[GGA-PBEsol] anatase TiO2 supercell of 8 formula units with 1 Ti replaced by Ba and 2 H added interstitially, lowest-energy configuration found, zero stress, space group P1, axes of the ideal anatase cell with a ≤ b (remark: the same calculation in r2SCAN+rVV10 missed its lab check; its symmetry isn't settled): frequency of the a-polarised soft phonon = 162 1/cm, frequency of the soft mode polarized along b = 229 1/cm, soft TO mode frequency for E ∥ c = 258 1/cm, soft-mode share of the a-axis lattice permittivity = 0.11, soft-mode fraction of the ionic dielectric constant along b = 0.35, relative contribution of the soft mode to the lattice dielectric constant along c = 0.20
[GGA-PBEsol] TiO2 in the rutile structure with Ti partially replaced by Be and Sb (1 and 2, respectively, in 8 formula units), most stable of the configurations tested, unstressed P1 structure, axes as in ideal rutile with a ≤ b (remark: the same calculation in r2SCAN+rVV10 missed its lab check; the rutile cell is partly reconstructed; the cell is polar, so this may be a frozen ferroelectric's response; undoped rutile TiO2 comes out much too soft): frequency of the a-polarised soft phonon = 95 1/cm, frequency of the soft mode polarized along b = 111 1/cm, soft TO mode frequency for E ∥ c = 129 1/cm, soft-mode share of the a-axis lattice permittivity = 0.21, soft-mode fraction of the ionic dielectric constant along b = 0.13, relative contribution of the soft mode to the lattice dielectric constant along c = 0.13
[r²SCAN+rVV10] Ti-site-substituted SrTiO3 in the perovskite structure (1 Zr per 4 f.u.), (001) epilayer with -1% biaxial strain, sp. gr. P1, pseudocubic a ≤ b (remark: this method missed its lab check; for one orientation of the dopants; the cell is polar, so this may be a frozen ferroelectric's response; r2SCAN+rVV10 missed a lab check of how strain shifts anatase's soft mode; omits the quantum motion that keeps real SrTiO3 non-polar): frequency of the a-polarised soft phonon = 31 1/cm, frequency of the soft mode polarized along b = 31 1/cm, soft TO mode frequency for E ∥ c = 165 1/cm, soft-mode share of the a-axis lattice permittivity = 0.15, soft-mode fraction of the ionic dielectric constant along b = 0.38, relative contribution of the soft mode to the lattice dielectric constant along c = 0.14
[LDA] rock-salt MgO with 2 Be for Mg in 16 formula units, one quasi-random cell, (001) film clamped to the lattice of TiN, space group P1, pseudocubic axes a ≤ b (remark: the same calculation in r2SCAN+rVV10 missed its lab check; r2SCAN+rVV10 missed a lab check of how strain shifts anatase's soft mode): frequency of the a-polarised soft phonon = 446 1/cm, frequency of the soft mode polarized along b = 394 1/cm, soft TO mode frequency for E ∥ c = 467 1/cm, soft-mode share of the a-axis lattice permittivity = 0.14, soft-mode fraction of the ionic dielectric constant along b = 0.20, relative contribution of the soft mode to the lattice dielectric constant along c = 0.16
[r²SCAN+rVV10] Ruddlesden-Popper Sr2TiO4 with Ti-site Hf substitution (x = 2/4 per formula unit), lowest arrangement found, stress-free, space group P21/c, the ideal Ruddlesden-Popper cell's axes a ≤ b (remark: this method missed its lab check): frequency of the a-polarised soft phonon = 129 1/cm, frequency of the soft mode polarized along b = 129 1/cm, soft TO mode frequency for E ∥ c = 225 1/cm, soft-mode share of the a-axis lattice permittivity = 0.22, soft-mode fraction of the ionic dielectric constant along b = 0.22, relative contribution of the soft mode to the lattice dielectric constant along c = 0.16
[LDA] perovskite-type SrTiO3 with 1 Mg on the Ti sublattice and 1 vacancy on the O sublattice per 8 formula units, most stable configuration found, stress-free, Pm symmetry, pseudocubic setting (a ≤ b ≤ c) (remark: the same calculation in r2SCAN+rVV10 missed its lab check; the cell is polar, so this may be a frozen ferroelectric's response; omits the quantum motion that keeps real SrTiO3 non-polar): frequency of the a-polarised soft phonon = 101 1/cm, frequency of the soft mode polarized along b = 101 1/cm, soft TO mode frequency for E ∥ c = 92 1/cm, soft-mode share of the a-axis lattice permittivity = 0.25, soft-mode fraction of the ionic dielectric constant along b = 0.27, relative contribution of the soft mode to the lattice dielectric constant along c = 0.56
[LDA] perovskite SrHfO3, (001) film at -1% biaxial strain, space group P21/m, pseudocubic axes a ≤ b (remark: the same calculation in r2SCAN+rVV10 missed its lab check; r2SCAN+rVV10 missed a lab check of how strain shifts anatase's soft mode): frequency of the a-polarised soft phonon = 145 1/cm, frequency of the soft mode polarized along b = 135 1/cm, soft TO mode frequency for E ∥ c = 174 1/cm, soft-mode share of the a-axis lattice permittivity = 0.11, soft-mode fraction of the ionic dielectric constant along b = 0.21, relative contribution of the soft mode to the lattice dielectric constant along c = 0.16
[GGA-PBEsol] a (100) superlattice of rutile TiO2 and GeO2, 1 and 1 cation planes in turn, stress-free, space group Cmmm, the ideal rutile cell's axes (remark: the same calculation in r2SCAN+rVV10 missed its lab check; undoped rutile TiO2 comes out much too soft): frequency of the a-polarised soft phonon = 234 1/cm, frequency of the soft mode polarized along b = 234 1/cm, soft TO mode frequency for E ∥ c = 96 1/cm, soft-mode share of the a-axis lattice permittivity = 0.53, soft-mode fraction of the ionic dielectric constant along b = 0.53, relative contribution of the soft mode to the lattice dielectric constant along c = 0.86
[r²SCAN+rVV10] perovskite SrTiO3 with 1 Mg for Sr in 8 formula units, stress-free, space group Amm2, pseudocubic axes a ≤ b ≤ c (remark: this method missed its lab check; the cell is polar, so this may be a frozen ferroelectric's response; omits the quantum motion that keeps real SrTiO3 non-polar): frequency of the a-polarised soft phonon = 91 1/cm, frequency of the soft mode polarized along b = 160 1/cm, soft TO mode frequency for E ∥ c = 160 1/cm, soft-mode share of the a-axis lattice permittivity = 0.33, soft-mode fraction of the ionic dielectric constant along b = 0.12, relative contribution of the soft mode to the lattice dielectric constant along c = 0.12
[LDA] rutile TiO2 with 1 Sc for Ti and 1 interstitial H in 8 formula units, lowest arrangement found, stress-free, space group P1, the ideal rutile cell's axes a ≤ b (remark: the same calculation in r2SCAN+rVV10 missed its lab check; undoped rutile TiO2 comes out much too soft): frequency of the a-polarised soft phonon = 80 1/cm, frequency of the soft mode polarized along b = 176 1/cm, soft TO mode frequency for E ∥ c = 209 1/cm, soft-mode share of the a-axis lattice permittivity = 0.11, soft-mode fraction of the ionic dielectric constant along b = 0.56, relative contribution of the soft mode to the lattice dielectric constant along c = 0.38
[LDA] rutile TiO2 with 2 Ti replaced by Al and 1 oxygen vacancy in a supercell of 8 formula units, most stable configuration found, (101)-oriented film, +2% in-plane biaxial strain, P1 symmetry, axes of the ideal rutile cell (remark: the same calculation in r2SCAN+rVV10 missed its lab check; r2SCAN+rVV10 missed a lab check of how strain shifts anatase's soft mode; undoped rutile TiO2 comes out much too soft): frequency of the a-polarised soft phonon = 266 1/cm, frequency of the soft mode polarized along b = 254 1/cm, soft TO mode frequency for E ∥ c = 131 1/cm, soft-mode share of the a-axis lattice permittivity = 0.13, soft-mode fraction of the ionic dielectric constant along b = 0.21, relative contribution of the soft mode to the lattice dielectric constant along c = 0.46
[GGA-PBEsol] Ti-site-substituted SrTiO3 in the perovskite structure (1 Ge per 8 f.u.), stress-free, space group R3, pseudocubic axes a ≤ b ≤ c (remark: the same calculation in r2SCAN+rVV10 missed its lab check; functionals disagree on whether it's polar; the cell is polar, so this may be a frozen ferroelectric's response; its symmetry isn't settled; omits the quantum motion that keeps real SrTiO3 non-polar): frequency of the a-polarised soft phonon = 19 1/cm, frequency of the soft mode polarized along b = 19 1/cm, soft TO mode frequency for E ∥ c = 19 1/cm, soft-mode share of the a-axis lattice permittivity = 0.14, soft-mode fraction of the ionic dielectric constant along b = 0.14, relative contribution of the soft mode to the lattice dielectric constant along c = 0.14
[r²SCAN+rVV10] anatase TiO2 co-doped with 2 In and 2 Sb on Ti sites per 8 formula units, lowest-energy configuration found, zero stress, space group P2221, axes of the ideal anatase cell with a ≤ b (remark: this method missed its lab check): frequency of the a-polarised soft phonon = 234 1/cm, frequency of the soft mode polarized along b = 234 1/cm, soft TO mode frequency for E ∥ c = 334 1/cm, soft-mode share of the a-axis lattice permittivity = 0.12, soft-mode fraction of the ionic dielectric constant along b = 0.12, relative contribution of the soft mode to the lattice dielectric constant along c = 0.20
[GGA-PBEsol] TiO2 in the rutile structure with Ti partially replaced by Al and Ta (2 and 2, respectively, in 8 formula units), lowest arrangement found, stress-free, space group Imma, the ideal rutile cell's axes a ≤ b (remark: the same calculation in r2SCAN+rVV10 missed its lab check; undoped rutile TiO2 comes out much too soft): frequency of the a-polarised soft phonon = 122 1/cm, frequency of the soft mode polarized along b = 122 1/cm, soft TO mode frequency for E ∥ c = 113 1/cm, soft-mode share of the a-axis lattice permittivity = 0.39, soft-mode fraction of the ionic dielectric constant along b = 0.39, relative contribution of the soft mode to the lattice dielectric constant along c = 0.64
[r²SCAN+rVV10] rutile TiO2 with 3 Ce for Ti in 8 formula units, one quasi-random cell, stress-free, space group C2, the ideal rutile cell's axes a ≤ b (remark: this method missed its lab check; the cell is polar, so this may be a frozen ferroelectric's response; undoped rutile TiO2 comes out much too soft): frequency of the a-polarised soft phonon = 66 1/cm, frequency of the soft mode polarized along b = 66 1/cm, soft TO mode frequency for E ∥ c = 108 1/cm, soft-mode share of the a-axis lattice permittivity = 0.13, soft-mode fraction of the ionic dielectric constant along b = 0.13, relative contribution of the soft mode to the lattice dielectric constant along c = 0.20
[LDA] rutile TiO2 with 2 Ti replaced by Al and 1 oxygen vacancy in a supercell of 16 formula units, most stable configuration found, (101)-oriented film, -2% in-plane biaxial strain, P1 symmetry, axes of the ideal rutile cell (remark: the same calculation in r2SCAN+rVV10 missed its lab check; the rutile cell can't hold a distortion that may lower it; for one orientation of the dopants; the cell is polar, so this may be a frozen ferroelectric's response; r2SCAN+rVV10 missed a lab check of how strain shifts anatase's soft mode; undoped rutile TiO2 comes out much too soft): frequency of the a-polarised soft phonon = 77 1/cm, frequency of the soft mode polarized along b = 97 1/cm, soft TO mode frequency for E ∥ c = 72 1/cm, soft-mode share of the a-axis lattice permittivity = 0.17, soft-mode fraction of the ionic dielectric constant along b = 0.12, relative contribution of the soft mode to the lattice dielectric constant along c = 0.32